- orthorhombic BaZrGe2 [Pmn21]: DFT-LDA density of states within about 0.2 eV of the Fermi level 0.613 states/eV per atom
- hexagonal Zr2InB [P63/mmc]: MACE-MPA-0 (machine-learned potential) volume 19 Å³/atom
- L10 NiFe [P4/mmm], uniaxially strained by +1.5% along [001]: CHGNet 0.3.0 (machine-learned potential) (remark: without LO-TO splitting) highest zone-center phonon 165 cm-1
- monoclinic Bi2CSe [Cm]: DFT (r2SCAN) (remark: doubtful: it includes the strain energy of another functional's geometry) formation energy 0.7 eV/atom
- orthorhombic SnHfSiO6 [P2221], P2221 configuration, 0% heteroatomic pairs: RPBE (remark: doubtful: it includes the strain energy of another functional's geometry) energy relative to the P2 order 7.910 meV/atom
- monoclinic PbSn3O4 [Cm], P = 2 GPa: DFT (PBEsol) calculated smallest direct gap 1.254 eV
- In2AgZn [Fm-3m]: DFT (PBE) volume 22 Å³/atom
- 2H-niobium disulfide [P63/mmc], P = 6 GPa: rev-vdW-DF2 volume 18 Å³/atom
- InGaAsSb [R3m], -1% uniaxial strain along [0001]: PET-OMat-S (machine-learned potential) volume 30 Å³/atom
- rhombohedral TlInNP [R3m], P = 3 GPa: PBE+D3(BJ) density of states at the Fermi level 0.189 states/eV per atom
- orthorhombic PbCaTi2O6 [Cmcm]: HSEsol calculated smallest direct gap 2.221 eV
- monoclinic ordered Mg0.25Cd0.25Zn0.5S [Pm]: DFT (PBE) mean distance from the S site to its 4 nearest neighbours 2.438 Å